First-principles data

RhV, film with its surfaces parallel to the (001) planes, ca. 13 Å thick, in the ordered crystal's own setting, outermost Rh sites occupied by Ir / v2-sregTM / work function 5.04 eV
MgY2Ga2 [P4/mbm], (100) surface, 11.0 Å film / DFT-LDA / work function 3.40 eV
HfZr2S6, Bi substituting for Hf in a sheet, 1 in 4 / HSE06 hybrid DFT / work function 7.08 eV
Al<sub>5</sub>CuY<sub>3</sub>, film with its surfaces parallel to the (10-10) planes, film thickness ~12 Å, plane indexed on the ordered lattice / rVV10 / work function 3.54 eV
VNb<sub>2</sub>HfC<sub>4</sub>(100) surface [I4/mmm, tetragonal], slab thickness = 6.6 Å / optPBE-vdW / work function 3.66 eV
ZrTa2 [P63/mmc], (10-10) surface, 9.6 Å film / DFT (PBEsol) / work function 3.90 eV
IrCuLaGe<sub>2</sub>(100) surface [I-4m2, tetragonal], slab thickness = 4.2 Å / BEEF-vdW / work function 3.97 eV
Ag<sub>3</sub>LaSb<sub>2</sub>(10-10) surface [P-3m1, trigonal], slab thickness = 12.0 Å / r2SCAN meta-GGA (remark: doubtful) / work function 4.22 eV
PtNb2S6, sheet / MS-B86bl (remark: doubtful) / work function 5.50 eV
Ti<sub>2</sub>Zr<sub>2</sub>C<sub>3</sub>N(11-20) surface [R-3m, rhombohedral], slab thickness = 4.7 Å / DFT-LDA / work function 3.60 eV
tetragonal CsO<sub>2</sub>(001) surface, slab thickness = 14.3 Å / r2SCAN meta-GGA / work function 4.31 eV
NbHf<sub>4</sub>C<sub>5</sub>(100) surface [I4/m, tetragonal], slab thickness = 3.6 Å / DFT (PBEsol) / work function 3.84 eV
InNi<sub>2</sub>Mg, film with its surfaces parallel to the (10-10) planes, film thickness ~11 Å, plane indexed on the ordered lattice / BEEF-vdW / work function 4.63 eV
AlCu<sub>2</sub>Ag(100) surface [Pmmn, orthorhombic], slab thickness = 8.6 Å / r²SCAN+rVV10 / work function 4.86 eV
Pd<sub>3</sub>Ti<sub>2</sub>(100) surface [Cmcm, orthorhombic], slab thickness = 7.0 Å / DFT (PBEsol) / work function 4.87 eV
WNb<sub>3</sub>Se<sub>8</sub>, nanosheet / DFT (PBEsol) / work function 5.45 eV